DFT-r2SCAN run on CaBiBS₄ in No. 12 finished: Ca–neighbour distance averaged over the 9 closest atoms = 3.113 Å